Computed values

## Si₂N₂O (space group Cmc2₁, #36), pair made of a N antisite on the O site and F at the O position (NO–FO), energetically preferred configuration in each charge state
DD-r²SCAN results
remark: not checked against measurements
transition level above valence band (+1/0): 2.41 eV
pressure coefficient of the transition level's height above the valence band (+1/0): 9 meV/GPa
pressure coefficient of the transition level's depth below the conduction band (+1/0): 55 meV/GPa

## structurally distorted (100)-oriented cubic TaN with a bare surface, O atom (bonded to C, and to Ta of the surface; O-C 1.20 Å, O-surface Ta 2.28 Å; one of 2 alike) of intact adsorbed W(CO)6, at a coverage of 0.65/nm²
r²SCAN on r²SCAN+rVV10 geometries results
remark: the thin slab distorts; the surface is metastable, as it has a lower form; a lower magnetic state wasn't used
Bader charge of O (ground state): -1.25 e
Bader charge of O (with the core hole, counting its charge): -0.79 e
adsorbate's gain of Bader electrons with the core hole (which overstates the charge transfer): 0.82